Compound & Symmetry & Method & Result \\
\hline
TiTcRuSb & F$\bar{4}$3m & HSE & calculated least direct gap 1.17 eV; calculated band gap with spin-orbit coupling 0.67 eV; calculated least direct gap with spin-orbit coupling 1.17 eV \\
Ba$_2$Ti$_6$O$_{13}$ & C2/m & r2SCAN+U & electron density of states mass 8.0 m_e; effective density of conduction states at 300 K 5.6e+20 per cm³; distance to the next conduction band of its spin 0.01 eV; hole mass 15 m_e; hole density of states mass 11 m_e; effective density of valence states at 300 K 9.4e+20 per cm³ \\
Sc4SiC2Sb & P-6m2 & r²SCAN & interband ε2 (0.5 eV) 14; interband ε2 (0.75 eV) 12; interband ε2 (1 eV) 8.2; interband ε2 (1.25 eV) 17; interband ε2 (1.5 eV) 24; interband ε2 (2 eV) 15 \\
LiLuTeS & P3m1 & HSE & calculated least direct gap 3.58 eV; calculated band gap with spin-orbit coupling 2.15 eV; calculated least direct gap with spin-orbit coupling 3.22 eV \\
Nb$_2$MoIr & P4/mmm & r²SCAN & electrons per atom (filled shells, Nb 4d) 4.1; band centre from the Fermi level (filled shells, Nb 4d) -3.12 eV; electrons per atom (filled shells, Mo 4d) 5.3; band centre from the Fermi level (filled shells, Mo 4d) -2.55 eV; electrons per atom (filled shells, Ir 5d) 7.8; band centre from the Fermi level (filled shells, Ir 5d) -3.94 eV \\
KEu(SO$_4$)$_2$ & P$\bar{3}$m1 & r²SCAN & distance to the next valence band of its spin 0.00 eV; distance to the valence top of the other spin 0.26 eV \\
InRh$_3$Te$_5$ & P2/m & r²SCAN & field gradient Vzz (In) -10.4 ×10²¹ V/m²; field gradient's asymmetry (In) 0.51; quadrupole coupling size (In) 194 MHz; highest NQR line (In) 31.7 MHz \\
Ca2Co3As4 & P-4m2 & r²SCAN & volume 17 Å³/atom \\
GaPuF$_6$ & R$\bar{3}$m & r²SCAN & nearest neighbours (Ga–F) 1.89 Å; nearest neighbours (Pu–F) 2.29 Å \\
SrPtAl$_{11}$ & C2/m & r²SCAN & nearest neighbours (Al–Al) 2.60 Å; nearest neighbours (Pt–Al) 2.60 Å; nearest neighbours (Sr–Al) 3.34 Å \\
KNaPaI$_6$ & P$\bar{3}$1c & r2SCAN+rVV10 & electrons per atom (filled shells, K 3p) 6.0; band centre from the valence band top (filled shells, K 3p) -14.07 eV; electrons per atom (filled shells, Pa 6d) 2.4; electrons per atom (filled shells, Pa 5f) 1.8; band centre from the valence band top (filled shells, Pa 5f) -0.92 eV; electrons per atom (filled shells, I 5p) 5.3 \\
Rb$_2$NbI$_5$Br & I4mm & r2SCAN+rVV10 & electrons per atom (filled shells, Rb 4p) 6.0; band centre from the valence band top (filled shells, Rb 4p) -10.94 eV; electrons per atom (filled shells, Nb 4d) 3.8; band centre from the valence band top (filled shells, Nb 4d) -2.91 eV; electrons per atom (filled shells, I 5p) 5.4; band centre from the valence band top (filled shells, I 5p) -2.22 eV \\
CuInTiSe$_3$ & Cmcm & r²SCAN & field gradient Vzz (Cu) -0.24 ×10²¹ V/m²; field gradient's asymmetry (Cu) 0.74; quadrupole coupling size (Cu) 1.28 MHz; highest NQR line (Cu) 0.695 MHz; field gradient Vzz (In) -1.55 ×10²¹ V/m²; field gradient's asymmetry (In) 0.03 \\
YCu2Zn2 & I4/mmm & r²SCAN & volume 17 Å³/atom \\
K3Sr3GaSb4 & P63mc & r2SCAN+rVV10 & field gradient Vzz (K) -2.43 ×10²¹ V/m²; field gradient's asymmetry (K) 0.85; quadrupole coupling size (K) 3.54 MHz; highest NQR line (K) 1.97 MHz; field gradient Vzz (Sr) -2.63 ×10²¹ V/m²; field gradient's asymmetry (Sr) 0.85 \\
Ruddlesden-Popper K$_3$Mn$_2$F$_7$ & - & r2SCAN+U & distance to the next valence band of its spin 0.00 eV \\
Ba$_4$SiSb$_4$ & P4$_2$/nmc & r2SCAN with spin–orbit coupling & r2SCAN gap with the coupling 0.15 eV \\
Hf$_2$Ta$_5$Fe$_6$ & R$\bar{3}$m & r²SCAN & states at the Fermi level per eV per atom of its element (Hf 5d) 0.55; states at the Fermi level per eV per atom of its element (Ta 5d) 0.76; states at the Fermi level per eV per atom of its element (Fe 3d) 0.64 \\
Ba$_4$SrCa$_3$ & Pmn2$_1$ & r²SCAN & bulk modulus 11 GPa \\
C$_7$H$_{13}$N$_3$ & P$\bar{1}$ & r2SCAN+rVV10 & hole mass (at 14° from [101]) 2.1 m_e; hole mass (at 25° from [11−1]) 3.1 m_e; hole mass (at 19° from [1−10]) 8.6 m_e \\
Y$_8$C$_3$Se$_4$S & R$\bar{3}$m & r²SCAN & energy of formation -1.6 eV/atom \\
CaAu$_2$Zn$_3$ & C2/m & r²SCAN & states at the Fermi level per eV per atom of its element (Ca 3d) 0.35; states at the Fermi level per eV per atom of its element (Au 5d) 0.047; states at the Fermi level per eV per atom of its element (Zn 3d) 0.005 \\
Ca$_4$Cu$_2$Al$_3$ & C2/m & r²SCAN & nearest neighbours (Cu–Al) 2.54 Å; nearest neighbours (Ca–Cu) 2.89 Å \\
Ru4CuGa5 & P4/mmm & r²SCAN & elastic constant (C11) 292 GPa; elastic constant (C12) 156 GPa; elastic constant (C13) 144 GPa; elastic constant (C33) 309 GPa; elastic constant (C44) 93.7 GPa; elastic constant (C66) 102 GPa \\